| formula | space group | theory | remark | net magnetic moment μ [μB per atom] |
|---|---|---|---|---|
| ThNiH3 | Cmcm | r²SCAN | the magnetic order is undecided | 0.0 |
| Ga2SiO5 | Pnnm | r²SCAN | - | 0.0 |
| Li-Au compound Li7Au2 | P-3m1 | r²SCAN | - | 0.0 |
| VMn8Si2B9 | Cmcm | r²SCAN | the magnetic order is undecided | 0.7 |
| Li20Al4H7F25 | R3 | r²SCAN | - | 0.0 |
| BaCaLa6Cu4N8 | Amm2 | r²SCAN | - | 0.0 |
| LiBa7Ca8O16 (lithium barium calcium oxide) | P1 | r²SCAN0 | - | 0.0 |
| ScZnAsS | R3m | HSE06+D3 | - | 0.0 |
| CuZn10GaS12 | P3 | r²SCANh | - | 0.0 |
| Mg2ZnS3 | Cmc21 | r²SCAN | - | 0.0 |
| Li3Bi(C6H4O3N)4·4H2O | P1 | r²SCAN+D4 | - | 0.0 |
| W2MoAu2Si5 (tungsten molybdenum gold silicide) | P4/nmm | r²SCAN | - | 0.0 |
| Pb3Ir2Te3 (lead iridium telluride) | R-3 | r²SCAN+rVV10 | - | 0.0 |
| NbTcOsAl | F-43m | r²SCAN | - | 0.0 |
| As6O4Se5 | Pmn21 | r²SCAN+rVV10 | - | 0.0 |
| Ho2ScRu2Si3 (holmium scandium ruthenium silicide) | Cmcm | r²SCAN | 4f moments left out | 0.0 |